Simulation summary

HSE06 ΔSCF on r2SCAN+rVV10 geometries predicts that a surface Hf atom (bonded to 6 O, and to O of the adsorbate; 1.9 Å below the adsorbate-free surface's top heavy atom; one of 2 alike) beside the adsorbed product of the step Fe(CO)5 → Fe(CO)4* + CO on hydroxylated (-111) face of monoclinic-phase HfO2 bearing 2.3 terminal and 2.3 bridging OH groups per square nanometer (coverage 0.76 per nm²) (remark: its lab check passed, but had no case like this; the product may have lower forms; less sure, as electrons probably drifted into a level that the hole pulls down; less sure for a transition metal in a compound) has a core-level Hf 4f7/2 binding-energy shift (relative to the substrate's own line) of 0.22 eV.